DFT results

Compound, Method, Remark, Electronic reaction energy [eV], Reaction free energy with each gas at 1 bar (200 °C) [eV], Reaction free energy with each gas at 1 bar (300 °C) [eV], Reaction free energy with each gas at 1 bar (400 °C) [eV]
reaction Mo(CH2CHCH2)Cp(CO)2(g) + 1/3 CH3OH(g) → Mo(s) + 8/3 CH2CCH2(g) + 1/3 HCHO(g) + 2 CO(g), rev-vdW-DF2, "this method missed its lab check, putting depositions too far uphill", 5.95, 2.64, 2.03, 1.42